When orthorhombic FeB in Pnma, No. 62 (↑↑ spin arrangement) is calculated with PBEsol, the net moment is 0.6 μB/atom. In experiments on FeB (FeB type, Pnma), the saturation moment per atom is 0.56 μB (bulk magnetic measurements).
When trigonal Mo2CoNi2Si4 in P3m1, No. 156 is calculated with HSE06, the density of states within about 0.2 eV of the Fermi level is 0.310 states/eV per atom.
We ran LDA+U on tetragonal Sr2NiSeO6 in I4/m, No. 87 (lattice parameters set to Sr2NiTeO6 values) and found that its largest spin moment on one atom is 1.791 μB.
We ran r2SCAN on monoclinic La3Al15Si5O37 in Cc, No. 9 (remark: doubtful: the cell isn't fully relaxed) and found that its volume is 10 Å³/atom.
When WCo4Ti5 in P4/mmm is calculated with SevenNet-0 (machine-learned potential), the energy of formation is -0.4 eV/atom.
We ran PBEsol on orthorhombic CoPS in Pca2_1, No. 29 and found that its mean electron mass is 2.43 m_e.
We ran MACE-MPA-0+D3(BJ) (machine-learned potential) on Na2H4ScO4Cl in P4/nmm and found that its shear modulus (Hill average) is 8.21 GPa, its Young's modulus (Hill average) is 22.51 GPa, its elastic constant C11 is 31.28 GPa, its elastic constant C12 is 26.93 GPa, its elastic constant C13 is 26.68 GPa and its elastic constant C33 is 40.28 GPa.
We ran SevenNet-0 (machine-learned potential) on orthorhombic W2Ru3IrCo2 in Pmm2, No. 25 and found that its volume is 14 Å³/atom.